- Nb2VCN2 (C2, monoclinic): PBEsol formation enthalpy -1.0 eV/atom
- La2BeAs2Te (P-6m2, hexagonal): PBEsol formation enthalpy -0.8 eV/atom